| crystal | symmetry | system | functional | remark | result |
|---|---|---|---|---|---|
| the gas-phase reaction [Cd(OMe)2]2 → 2 Cd(OMe)2 | - | - | ωB97M(2)//PBE0-D3(BJ) | not checked against measurements | 298 K dissociation enthalpy 154.2 kJ mol⁻¹ |
| transition state of the gas-phase silylation Pt(CH3)3Cp + Si2H6 → Pt(SiH3)(CH3)2Cp + SiH3CH3 | - | singlet path | ωB97X-D3(BJ) | - | length of the forming Si–C bond 2.85 Å; Mayer bond order between the bond-forming Si and C atoms 0.06 |
| the reaction Al(CH3)2* + MoO2Cl2* → Al(CH3)2Cl* + MoO2Cl* on Mo(111) | - | - | optB88-vdW//rev-vdW-DF2 | this method puts whole depositions too far uphill | energy of reaction with all species adsorbed separately -0.62 eV |
| diamond cubic Si | - | N_i, net spin 1 μB at charge 0 and 0 μB at charge -1, in a metastable form at charge 0 | DFT-r2SCAN | such barriers missed their lab check, and real ones can be far lower | Marcus barrier height for hole trapping at the defect with charge -1 0.01 eV |
| isolated neutral H–Ba atom pair | - | lowest electronic state found, head-on collision, by centre-of-mass energy | scalar-relativistic CCSD(T) | not checked against measurements; less sure, as one determinant describes the pair poorly | minimum interatomic separation R_min in a collision at 1000 eV 0.2158 Å |
| amorphous HfO2 with 6.7 OH/nm² | - | reaction O-H* + HfCl4 → O-HfCl3* + HCl at a full inhibitor layer of acetic acid (bound by AcOH + OH* → C2H3O2* + H2O; 6.7 per nm²), less one molecule per cell,, 1.19 nm² cell, gas at 10 Pa | transition-state theory on ωB97M-V//r2SCAN+rVV10 | not checked against measurements; from a constrained structure, not a true saddle; one patch of a glass that a learned potential made; with estimated vibrations | Arrhenius activation energy referenced to the adsorbed state at 250 °C 1.35 eV; log10(k/s⁻¹) from the adsorbed state at 250 °C 0.1; decadic logarithm of the reaction probability per incident molecule at 250 °C -0.9 |
| α-quartz SiO2 | - | H_i-H_i associate, charge -1, spin 1/2, about C2 symmetry, nucleus: O with 2 Si at 1.60 to 1.61 Å, 2.4 Å from the atom with the most spin, mean of 2 alike | r2SCAN on HSE06 geometries | this charge is never the stable one; in a test radical the isotropic part was over 25% off the all-electron value | isotropic ¹⁷O hyperfine constant A_iso -11.8 MHz; ¹⁷O dipolar hyperfine coupling T (A∥ = a_iso + 2T) -1.58 MHz |
| zinc-blende SiGe | F-43m | interstitial Fe, an ordered alloy, charge +1, spin 3/2, about C3v symmetry, nucleus: Si with 4 Ge at 2.40 Å, 4.62 Å from the atom with the most spin, mean of 3 alike | r2SCAN on HSE06 geometries | - | net spin within the atom's Voronoi cell 0.005 electrons |